At the RPBE-D3//r²SCAN+rVV10 level, octafluorocyclobutane adsorbed on chlorinated monoclinic HfO2(-111), with 2.3 terminal Cl and 6.9 bridging Cl per nm² (coverage 0.76 per nm², intact) (remark: not checked against measurements) shows an adsorption energy E_ads (negative = exothermic) of -0.22 eV.
According to HSE06-D3(BJ)//r²SCAN+rVV10, the reaction SiF4(g) → SiF3* + F* (dissociative adsorption; SiF3 goes to the Si rest atom and F to the Si adatom) at an adatom and the nearest rest atom (bare Si and bare Si) on clean Si(111)-2×2, adatom reconstruction (1.54 nm² cell) (remark: its k-points omit Γ, so the gap may be too wide) has a calculated HOMO–LUMO gap of the thin slab before reaction (including surface states) of 1.11 eV, a slab HOMO energy vs. vacuum before reaction of -5.26 eV, a vacuum-referenced LUMO level of the slab prior to the reaction of -4.16 eV, a calculated thin-slab band gap with surface states for the activated complex of 1.08 eV and a calculated HOMO–LUMO gap of the thin slab with adsorbed reaction products (including surface states) of 1.02 eV.
At the r²SCAN+rVV10 level, the reaction SiH3* → SiH2* + H* (decomposition of an adsorbed fragment; the group's H moves to a surface Ge atom that is two bonds from its site, and its Si atom bonds to a surface Ge atom that is two bonds from its site) at the two atoms of one dimer (Ge-SiH3 and Ge-H) on otherwise clean Ge(001)-2×1 at ε∥ = −1.5% (2.48 nm² cell) (remark: a state with two lone dangling bonds may have a lower, spin-polarized form) shows a product-state bond length of the newly formed H–Ge bond of 1.54 Å and a product-state bond length of the newly formed Si–Ge bond of 2.45 Å.
At the rev-vdW-DF2 level, the reaction CH2OH* → HCHO* + H* on Si/Ti-terminated Ti5Si3(0001) (remark: the program warned about an electronic state) shows a transition-state O–H bond length for the bond being broken of 1.33 Å, a magnitude of the TS imaginary frequency with the slab atoms held fixed of 1304 cm^-1, a net atomic Bader charges summed over the adsorbate in the transition state of -1.00 e and a ΔZPE‡ (forward) of -0.17 eV.
According to r²SCAN+rVV10 on rev-vdW-DF2 geometries, an ordered monolayer of the carboxylic acid C7H5F9O2 (R-COOH → RCOO* + ½ H2, R = 1H,1H,2H,2H-perfluorohexyl) on pristine (0001) facet of Ru (2.65 molecules per nm², 1 per cell) (remark: not checked against measurements) has a ΔE_rxn per molecule (vs uncoated surface + gas, negative if favourable) of -1.95 eV and a substrate work function before coating of 5.18 eV.
According to GGA-PBEsol, Hf at the coincidence interface of Mo(110) with N-terminated TiN(111) (one solute atom per 0.98 nm², matched at 14:13 surface cells, rotated by 0.8°, TiN strained by 0.2% and -2.7%) (remark: the same calculation in r2SCAN missed its lab check; an idealized interface, with no sites tried inside the TiN; the fracture surfaces are metastable) has a Rice-Wang change in cleavage work per impurity atom (negative when embrittling), impurity left on the TiN side of the cleaved interface of -3.08 eV.
At the r²SCAN molecular dynamics level, one impact of a neutral 15 eV Ar atom on reconstructed a-Al2O3 surface with F (incident along the normal, aimed at a point 0.1 Å from the highest Al atom, on a line that passes 0.84 Å from F 1.3 Å above the top and 0.10 Å from Al at the top, slab at 0 K) (remark: one trajectory, not a mean; a learned potential made the glass) shows a kinetic energy of the atoms remaining in or on the target in the last MD frame (267 fs) of 4.87 eV, a change in potential energy ΔU at the end of the trajectory, t = 267 fs of 6.04 eV and an energy dissipated by the damping representing the surrounding solid by the end of the 267 fs run of 3.42 eV.
At the DD-r²SCAN level, C on N's site next to a vacancy of Al in wurtzite AlN in P63mc (net spin 0 μB at charge -2 and 1 μB at charge -3, in a metastable form at charge -2) (remark: a lower electronic state was found; the pair isn't bound at some charges; such barriers missed their lab check, and real ones can be far lower) shows a classical thermal barrier for electron capture from the 1D configuration-coordinate model, starting charge state -2 of 2.37 eV and an electron capture barrier from Marcus theory (initial charge state -2) of 2.30 eV.
According to rev-vdW-DF2, an individual F atom on an uncovered TaC(100) substrate (remark: not checked against measurements) has a ΔE_ads from the free atom (negative = exothermic) of -5.479 eV.
At the LAK on r²SCAN geometries level, an O atom (neighbours Ga at 1.82 Å (which has 4 O), Zn at 1.98 Å (4 O), Zn at 1.99 Å (4 O); 2.93 Å from the defect) at an O vacancy with one H 3.8 Å away (charge -1; as H on metal; the missing O was bonded to 1 In, 1 Ga and 2 Zn; the metals nearest to the vacant site are Zn at 1.6 Å, In at 1.6 Å, Zn at 2.1 Å, Zn at 2.4 Å and Ga at 2.9 Å) in amorphous 1:1:4 indium-gallium-zinc oxide (remark: such values missed their lab check; a learned potential made the glass; it may ionize in a larger cell; metals trap two of the electrons, and in HSE06 such forms are almost never as stable as charge +1; the sign means little, as η is near 1) shows a C_Q (e²qQ/h) of ¹⁷O of -3.37 MHz and a quadrupolar asymmetry parameter ηQ of 0.94.
At the r²SCAN level, the oxygen–oxygen complex (O(F)–O(F)) in cubic calcium fluoride (charge 0, D2h symmetry, local vibrational mode: the highest of 3, mainly a stretch of O-O) shows a harmonic vibrational frequency of 803 cm^-1 and a harmonic mode frequency ω (¹⁸O/¹⁸O defect instead of ¹⁶O/¹⁶O) of 757 cm^-1.
At the rev-vdW-DF2 level, the reaction Cu(dmap)2* → Cu(dmap)* + dmap* on Al-terminated θ-CuAl2(001) precovered with 15.9 Al per nm² (1.83 nm² cell, dmap: 1-dimethylamino-2-propoxide) (remark: this method missed its lab check on clean surfaces' barriers; the surface itself rearranges; the clean surface was searched harder than the layer; it binds differently on the clean surface; the clean surface's value is doubtful) shows a transition-state destabilisation relative to the clean surface, both energies referenced to the gas (positive = less stable) of 0.38 eV.
According to r²SCAN, cubic niobium nitride in No. 225 (under a constant hydrostatic tension of 2 GPa, in tension along [100], other stresses relaxed, stress and strain counted from the hydrostatic state) (remark: in r2SCAN the structure is unstable, or nearly so, even before it's strained) has a H(ε = 1%) − H(ε = 0) in tension of 2.0 meV atom⁻¹, a H(ε = 2.5%) − H(ε = 0) in tension of 11.6 meV atom⁻¹, a H(ε = 5%) − H(ε = 0) in tension of 40.6 meV atom⁻¹, a H(ε = 7.5%) − H(ε = 0) in tension of 79.8 meV atom⁻¹, a H(ε = 10%) − H(ε = 0) in tension of 124.3 meV atom⁻¹ and a H(ε = 12.5%) − H(ε = 0) in tension of 170.9 meV atom⁻¹.
At the r²SCAN level, Al on Si's site near Si on Co's site in cubic cobalt disilicide in No. 225 (remark: not checked against measurements) shows a formation energy relative to that of Al on Co's site of -0.54 eV.
At the HSE06-D3(BJ)//r²SCAN+rVV10 level, the reaction O-SnCl3* + H2O → O-SnCl2(OH)* + HCl (co-reactant's ligand exchange; following O-H* + SnCl4 → O-SnCl3* + HCl; the grafted Sn is bonded to one O and one OH of the surface) on hydroxylated rutile-phase SnO2(110) bearing 4.7 terminal and 4.7 bridging OH groups per nm² (1.29 nm² cell) (remark: not checked against measurements; sensitive to the slab's thickness) shows a precursor-state adsorption energy before reaction (negative = bound) of -0.62 eV, an energy of the separated products relative to the separated reactants of 0.61 eV, a reaction energy from separated reactants to separated products, best site found of 0.40 eV, an energy change from separated reactants to products still adsorbed on the surface of 0.23 eV and a desorption energy of the gas-phase product of 0.39 eV.
According to DD-PBE0 on HSE06 geometries, the fluorine–niobium complex (F(O)–Nb(Zr)) in monoclinic zirconia in No. 14 (charge +1, spin 1/2, on the O site with 3 Zr at a mean 2.09 Å, about C1 symmetry, nucleus: O with 1 Nb at 2.08 Å and 3 Zr at 2.19 to 2.29 Å, 2.08 Å from the atom with the most spin) has an isotropic ¹⁷O hyperfine constant A_iso of 2.14 MHz, an axial component of the ¹⁷O hyperfine tensor, (A∥ − A_iso)/2 of -4.08 MHz, a ¹⁷O quadrupolar coupling constant CQ of -1.67 MHz and a net unpaired spin inside the atomic Voronoi polyhedron of 0.031 electrons.
At the r²SCAN-D4/SMD//B3LYP-D4 level, the reaction of HF with SiF3–NHSi(CH3)3 (model compound for SiCN) that cleaves the Si–N linkage in aqueous solution (3 further explicit waters, etchant at 1 mol/L, associative path) (remark: this method missed its lab check; ωB97M-V's Si-N barriers are far below those from measured etch rates) shows a Gibbs free energy barrier at 25 °C (largest rise from the reactants or any preceding minimum) of 62.1 kJ mol⁻¹ and a common logarithm of the transition-state theory (TST) rate per bond per second in 1 molar etchant at 25 °C of 1.9.
According to rev-vdW-DF2, the reaction SiH3CH3* → CH3* + SiH3* on Si-terminated C54-TiSi2(111) precovered with 4.4 CH3CH(CH3)O per nm² (1.36 nm² cell) (remark: this method missed its lab check on clean surfaces' barriers; the surface itself rearranges; the layer rearranges into a lower form than its reference; an adsorbed state may be short-lived; the layer has a lower arrangement that the search missed; counts from the reactant's rearranged layer; the top may be too high, as its layer is in a higher form than the reactant's; the search may have missed a lower arrangement of the layer) has an activation barrier relative to the adsorbed reactant of 1.93 eV.
At the GGA-PBEsol level, the band of the Hf-O stretch of OH bonded to Hf (the higher in wavenumber of 2 such; one mode per cell) at the reacting site after the step O-HfCl2(OH)* + H2O → O-HfCl(OH)2* + HCl (earlier: HfCl4 binds at O-H and loses Cl as HCl, then H2O replaces the grafted group's Cl with OH, releasing HCl) on α-cristobalite SiO2(101) with 4.9 single silanols per nm² (1.6 nm² cell) (remark: not checked against measurements; the product may have lower forms; less sure, as it couples to atoms that were held) shows an infrared band strength per cell for out-of-plane polarisation of 5.4 km/mol.
At the r²SCAN+rVV10//rev-vdW-DF2 level, CH3OH adsorbed on Mo(110) precovered with 1.1 PhMe per nm² (1.75 nm² cell) (remark: the same calculation in rev-vdW-DF2 missed its lab check on clean surfaces) shows an E_ads (negative if bound) of -0.85 eV.
At the r²SCAN level, an O atom (bonded to 1 In and 2 Ga; 3.76 Å from the defect) at an O vacancy (charge 0; the missing O was bonded to 2 In and 1 Ga; nearest metals Ga at 1.6 Å, In at 1.7 Å, In at 2.7 Å, In at 2.9 Å and Ga at 3.4 Å) in amorphous indium-gallium oxide (1:2 In:Ga) (remark: not checked against measurements; a learned potential made the glass; with the core hole its sign may differ) shows an O 1s XPS binding energy shift (initial-state approximation) referenced to the mean of all O sites in the defect-free film of -0.15 eV and a ΔEB(O 1s, initial state) with respect to the same site in the defect-free cell of 0.05 eV.
According to BEEF-vdW on rev-vdW-DF2 geometries, an ordered monolayer of the alkyne C14H26 (R-C≡CH → RCC* + ½ H2, R = dodecyl) on pristine (111) facet of Pt (4.28 molecules per nm², 2 per cell) (remark: this kind of calculation missed its lab check; such changes were mostly too negative) has a ΔΦ of -2.33 eV.
At the harmonic transition-state theory on rev-vdW-DF2 level, the elementary step SiCl2CH3* + * → CH3* + SiCl2* on W(110) (remark: this method missed its lab check on barriers; only an estimate, as no saddle converged; further bonds break past the saddle) shows a decadic logarithm of the forward rate coefficient in s⁻¹ at 200 °C of 2.6, a decadic logarithm of the forward rate coefficient in s⁻¹ at 300 °C of 4.4, a decadic logarithm of the forward rate coefficient in s⁻¹ at 400 °C of 5.7 and a log10 of the reverse rate constant in s⁻¹ at 300 °C, per site at unit coverages of 3.6.
According to DD-PBE0 on HSE06 geometries, the aluminum–aluminum complex (Al(C)–Al(C)) in cubic diamond (carbon) (charge +1, spin 1/2, about Cs symmetry, nucleus: Al with 9 C at 1.78 to 2.13 Å and 1 Al at 2.19 Å, part of the defect, 3.56 Å from the atom with the most spin) has an e²qQ/h of ²⁷Al of 9.50 MHz and a net unpaired spin inside the atomic Voronoi polyhedron of 0.004 electrons.